{"compound": "YTiGe", "space_group": "#129", "system": "point defect V_Ti×, 24-atom cell, μi = μi(pure element)", "method": "MACE-MPA-0 (machine-learned potential)", "formation enthalpy [eV]": 1.7}